DFT results

crystal, space group, case, functional, remark, result
Al4TeSe2S, Pm, -, r2SCAN+D3(BJ), without LO-TO splitting, highest optical phonon frequency at Γ 466 cm-1
NaIrSe2 (sodium iridium selenide), R3m, -, DFT (r2SCAN), -, atomic volume 20.9 A^3/atom
GaBNAs, P-6m2, -, PET-OMAD-S+D3(BJ) (machine-learned potential), doubtful: it relaxed to a cell whose proportions differ from the given one's by over 8%, bulk modulus K 80 GPa
CsRbCd2P2 (cesium rubidium cadmium phosphide), P4mm, -0.8% biaxial strain in the (001) plane, rev-vdW-DF2, -, "strain energy 0.699 meV atom⁻¹; average in-plane normal stress (+ tensile, − compressive) -0.491 GPa"
HfZrGeP, R3m, -, DFT (r2SCAN), -, atomic volume 19.4 A^3/atom
Ge3P4, P-43m, on the lattice of Si3P4, DFT (LDA), -, density of states within about 0.2 eV of the Fermi energy 0.135 states/eV per atom
BaSr3Cl4I4, I4mm, -, SG4, -, average high-frequency dielectric constant 3.525; static refractive index n(0) averaged over directions 1.877; double refraction (ne − no) -0.062
HfPt2In, P4/mmm, -, PET-MAD-S 1.6 (machine-learned potential), doubtful: it relaxed to a cell whose proportions differ from the given one's by over 8%, min. optical phonon freq. at Γ (imag. as negative) 64.14 cm-1
MnIn, P6/mmm, +1% uniaxial strain along [11-20], DFT (r2SCAN), without LO-TO splitting, highest optical phonon frequency at Γ 249 cm-1
Li2ZnSc2Se4S, Cm, -, DFT (r2SCAN), doubtful, direction-averaged hole mass mh (harmonic mean) 1.143 m_0
ScPt6In intermetallic, P4/mmm, -, DFT (r2SCAN), -, electrical resistivity at 300 K 17.9 μΩ cm
Hf2MoFe intermetallic, Fm-3m, -, r2SCAN-L, doubtful, ⟨vF⟩ 3.308 10⁵ m/s